Ru2Pt3 (R-3m), (10-11) surface, 4.7 Å film / r²SCAN / average nearest-neighbor distance ⟨dNN⟩ 2.576 Å / slab thickness d between the centres of the outermost atoms 3.195 Å / shortest nearest-neighbor distance 2.529 Å
Au12AgIn3 (Amm2), neutral Au-on-In antisite (site 2 of 2), 32-atom cell / HSE06 / electronic DOS in a window of about ±0.4 eV centered on the Fermi energy 0.252 states/eV per atom
Ni6In2C (Fm-3m), neutral C vacancy, 36-atom cell, from the pure elements / LDA (remark: doubtful: it includes the strain energy of another functional's geometry) / defect formation energy 0.7 eV
CaPtAs (P6̄m2), neutral vacant As site (Va_As), 24-atom cell / r²SCAN / average outward displacement of the defect's nearest neighbors 0.137 Å / largest displacement of a host atom 0.137 Å
ZrMo₂SiC₄ (P3m1), (112̄0)-oriented surface, 8.5 Å film / PBEsol / work function φ 4.1 eV
Pd₂Se₃ (R3̄c) / r²SCAN+SOC / electronic DOS in a window of about ±0.4 eV centered on the Fermi energy 0.513 states/eV per atom
Cu₂Sb₂Se₅ (C2/m), free-standing 2D crystal, 2 layers / vdW-DF2 / work function φ 5.9 eV
Sn₂Ge₅Si₅ (P4̄m2), substitutional Ga impurity at the Sn site (Ga_Sn), 1 in 4 / r²SCAN / energy of substitution -0.1 eV
La2Y4Sn3O2 (I4/mmm), (101) surface, 13.7 Å film / HISS / electronic DOS in a window of about ±0.2 eV centered on the Fermi energy 0.442 states/eV per atom
In₃GaScAlP₆ (C2) / LDA / calculated band-gap energy 1.3 eV
CsGaSe2 (C2/c), (001) surface, 11.3 Å film / HSE06 / calculated smallest direct gap 3.303 eV
wolframite-type GaTaO₄ (P2/c), substitutional Pd impurity at the Ta site (Pd_Ta), 1 in 4 / PBEsol / net magnetic moment of the simulation cell (spin only) 1 Bohr magnetons / maximum local spin moment 0.215 Bohr magnetons